[HSE06-D3(BJ)//r2SCAN+rVV10] (111) surface of CaF₂, reaction CaCl2* → Ca vacancy + CaCl2(g) at a top Ca atom (originally bonded to 7 F), cell area 1.52 nm² (remark: not checked against measurements): energy to desorb the etch product = 6.43 eV
[DFT-r2SCAN] substitutional N at the O site in amorphous Ga₂O₃, Fermi level at the conduction-band minimum, relative to ½N₂ and ½O₂ (remark: a learned potential made the glass; not checked against measurements, and a related check on crystals missed): standard deviation of the site-dependent formation energy for the charge state q = +1 = 0.40 eV, standard deviation of the site-dependent formation energy for the charge state q = -1 = 0.31 eV
[HSE06 ΔSCF on r2SCAN+rVV10 geometries] SiO₂(101) (α-cristobalite, single SiOH: 4.9 nm⁻²), C atom (in C12H31MoN4; bonded to 3 H and C; C-C 1.53 Å; one of 3 alike) of the adsorbed product of the step O-H* + Mo(NtBu)2(NMe2)2 → O-Mo(NtBu)(NHtBu)(NMe2)2*, coverage 0.61 × 10¹⁴ cm⁻² (remark: not checked against measurements; the product may have lower forms): core-level C 1s binding-energy shift (relative to C bonded to 3 H and C in gaseous Mo(NtBu)2(NMe2)2) = 0.12 eV
[ωB97M-V//ωB97X-D3(BJ)] the gas-phase insertion TiBr4 + SiF2 → Ti(SiBrF2)Br3 (remark: this method missed its lab check on transition metals' reaction enthalpies): H(products) − H(reactants) at 298 K = -62.0 kJ/mol, reaction free energy ΔG at 100 °C and 1 bar = -3.8 kJ/mol, reaction free energy ΔG at 200 °C and 1 bar = 12.9 kJ/mol, reaction free energy ΔG at 300 °C and 1 bar = 29.5 kJ/mol, reaction free energy ΔG at 400 °C and 1 bar = 46.1 kJ/mol
[r2SCAN-D4/SMD//B3LYP-D4] H₂SO₄ + Hf(OH)₃(OHf(OH)₃) → S(O)₂(OH)(OHf(OH)₃) + Hf(OH)₄ (in aqueous solution), undissociated solutes at 1 mol L⁻¹ in pure water, no explicit solvent molecules (remark: checked against only a few measurements): Gibbs free energy change for the reaction at 25 °C = -25.9 kJ/mol
[ωB97M-V/SMD//B3LYP-D4 with 12 explicit outer waters] [HfF₄(OH)₂]²⁻ + HF ⇌ [HfF₅(OH)]²⁻ + H₂O in water (remark: not checked against measurements, and ωB97M-V/SMD's mean absolute error on binding constants is 1.8 log units): log10 equilibrium constant (25 °C) = 7.5, standard Gibbs free energy change for the reaction at 25 °C = -42.6 kJ/mol
[DFT-r2SCAN] amorphous InGaZnO₄ cooled from the melt at 270 K/ps, Ga atom (bonded to 4 O; to 5 O without the defect; 2.37 Å from the defect) at interstitial H (charge -1; as H on metal; nearest metals Zn at 1.6 Å, Ga at 2.4 Å, Ga at 2.6 Å, Zn at 3.3 Å and Zn at 3.4 Å) (remark: not checked against measurements; a learned potential made the glass; usually not the lowest form at this charge; includes a lasting rearrangement of the glass; without the cell's charged background, about 0.2 eV higher per unit of positive charge; with the core hole its sign may differ): Ga 1s binding energy shift without final-state effects, relative to the Ga average in the defect-free film = -0.34 eV, initial-state Ga 1s core-level binding energy shift relative to the same atom in the defect-free structure = -0.40 eV
[PBE0-D3(BJ)//ωB97X-D3(BJ)] dissociative electron capture by gaseous RuHCl₂ to give RuHCl + Cl⁻ (remark: not checked against measurements; a ground state's spin is unsure): thermodynamic threshold energy at 0 K = 0.36 eV